trigonal Ge3Si (space group P3m1); DFT (LDA) (remark: doubtful: the gap is so narrow that the bands may be inverted); hole effective mass (harmonic mean over directions) 0.094 m_0
orthorhombic BrClCu2 (space group Amm2); MS2; calculated band-gap energy 0.18 eV
trigonal Ag3AsLi3P (space group P3m1); PET-OMAD-S (machine-learned potential); volume per atom 16.3 Å³/atom
rock-salt BrNa, ε_biax = +0.75% in the (111) plane; PBE+SOC; calculated direct band gap 4.001 eV; vs lab value: unstrained BrNa (NaCl structure, Fm-3m): band gap = 7.5 eV (approximate value)
cubic AlFe3H (space group Pm-3m); DFT (LDA); calculated band-gap energy 0.00 eV
orthorhombic Co3Fe2Pt (space group Cmmm), ε_biax = -1.6% in the (100) plane; DFT-PBEsol; volume per atom 11.4 Å³/atom
rhombohedral Cl4Cs6O (space group R-3c), ε_biax = +1% in the (0001) plane; DFT (LDA); calculated band-gap energy 1.79 eV
Ta4BC (space group P4/mcc); DFT (r2SCAN); volume per atom 13.2 Å³/atom
rhombohedral AlCd (space group R-3m); rSCAN (remark: doubtful: it includes the strain energy of another functional's geometry); ΔE (vs. Fd-3m phase) -113.7 meV/atom
PbSrHf2O6 (space group Amm2); DFT-PBE; electron band mass 0.96 m_0
trigonal BiIn2O6Y (space group P-3m1); DFT (r2SCAN); calculated band-gap energy 1.64 eV
HfGeO4 (space group P-4m2); GW (G0W0@PBE); calculated direct band gap 2.155 eV
NaCuHgTe2 (space group P-4m2); DFT-PBEsol (remark: doubtful); second-order elastic constant C11 61.48 GPa; second-order elastic constant C12 25.84 GPa; second-order elastic constant C13 32.53 GPa; second-order elastic constant C33 62.66 GPa; second-order elastic constant C44 -3.49 GPa
trigonal IrRu (space group P3m1); DFT-PBE (remark: doubtful: it includes the strain energy of another functional's geometry); E_f -0.01 eV per atom
zinc-blende GeSi; HSE03; calculated direct band gap 2.053 eV
MgZn3O4 (space group Amm2), +1.5% uniaxial strain along [001]; DFT-PBE; cell length a 3.277 Å; unit cell dimension b 7.906 Å; lattice parameter c 8.022 Å; density 4.546 g/cc; mean nearest-neighbour distance 1.973 Å; minimum first-shell distance around O 1.968 Å
Hf3ZrO8 (space group Pmm2), +0.5% uniaxial strain along [001]; DFT (LDA); elastic strain energy 0.280 meV/atom; uniaxial stress (tension positive) 1.779 GPa
Sc7AlN8 (space group Fmm2); MACE-MPA-0+D3(BJ) (machine-learned potential); volume per atom 12.7 Å³/atom
cubic O4SiTi (space group F-43m), in the SnSiO4 lattice; DFT (r2SCAN); calculated band-gap energy 4.08 eV
Sr3Cr2WO9 (space group P63/mmc); DFT (r2SCAN); magnetization M 0.00 μB per atom
orthorhombic AgF3Li2 (space group Immm), pressurized to 4.5 GPa; r2SCAN+D3(BJ); volume per atom 10.0 Å³/atom
trigonal Pb6Se5Te (space group P3m1); SevenNet-0 (machine-learned potential); GH 4.50 GPa; Hill-averaged Young's modulus 12.79 GPa; second-order elastic constant C11 38.70 GPa; second-order elastic constant C12 37.89 GPa; second-order elastic constant C13 8.97 GPa; second-order elastic constant C33 57.92 GPa
trigonal Cs3Sb2Br9 (space group P-3m1), +2% uniaxial strain along [1-100], other dimensions held; DFT-PBE; mean nearest-neighbour distance 3.048 Å; d_max from Cs to its first coordination shell 4.190 Å
tetragonal MnO2 (space group P4_2nm), -0.5% [110] uniaxial strain; DFT (r2SCAN); mean transverse normal strain 0.079 %